First-principles data

monoclinic Al6N5Sb in #8 by DFT (PBE) -> D(E) averaged from about 0.4 eV below to about 0.4 eV above EF 0.106 states/eV per atom
NbTi2W3N6 in P3m1, at 2.5 GPa by DFT (PBE) -> D(E) averaged from about 0.4 eV below to about 0.4 eV above EF 0.405 states/eV per atom
Ge2Si5C5 in Cm by GFN1-xTB (tight binding) -> D(E) averaged from about 0.4 eV below to about 0.4 eV above EF 0.168 states/eV per atom
tetragonal HfCoNiSi2 in #129 by r2SCAN meta-GGA -> D(E) averaged from about 0.4 eV below to about 0.4 eV above EF 0.505 states/eV per atom
Hf3Ti2Ga3 in P63/mcm, +2.4% biaxial strain in the (0001) plane by revPBE (remark: doubtful: the average over energy may be far from the value at the Fermi level itself, and can even change the other way) -> D(E) averaged from about 0.4 eV below to about 0.4 eV above EF 0.935 states/eV per atom
corundum-type V2O3 in R-3c, spins ferromagnetic by r2SCAN meta-GGA -> D(E) averaged from about 0.4 eV below to about 0.4 eV above EF 0.500 states/eV per atom, spin polarization near the Fermi level 88.58 %, largest local magnetic moment (spin contribution) 1.883 Bohr magnetons [observed: V2O3 (R-3c): ordered moment = 1.2 μB (for V)]
trigonal GeGa3SbS7 in #156 by r2SCAN meta-GGA -> D(E) averaged from about 0.4 eV below to about 0.4 eV above EF 0.083 states/eV per atom
tetragonal Pb3ZrNb2O9 in #99, -0.8% uniaxial strain parallel to [001] by r2SCAN meta-GGA -> D(E) averaged from about 0.4 eV below to about 0.4 eV above EF 0.284 states/eV per atom, E_strain 0.683 meV/atom, uniaxial stress (+ tensile, − compressive) -1.898 GPa
monoclinic Ru4PdNi3Si4 in #6 by DFT-LDA -> D(E) averaged from about 0.4 eV below to about 0.4 eV above EF 0.736 states/eV per atom
cubic V4AlSe8 in #216 by DFT (PBEsol) -> D(E) averaged from about 0.4 eV below to about 0.4 eV above EF 0.408 states/eV per atom, largest local magnetic moment (spin contribution) 1.207 Bohr magnetons
tetragonal CdCoO3 in #123, initially P4/mbm by LDA+U -> D(E) averaged from about 0.4 eV below to about 0.4 eV above EF 0.450 states/eV per atom, spin polarization near the Fermi level -53.57 %, largest local magnetic moment (spin contribution) 1.913 Bohr magnetons
orthorhombic NbTi3O8 in #25, (100) plane strained biaxially by +3% by r2SCAN meta-GGA -> D(E) averaged from about 0.4 eV below to about 0.4 eV above EF 0.509 states/eV per atom, E_strain 19.48 meV/atom, average of the two in-plane principal stresses (tension taken as positive) 5.864 GPa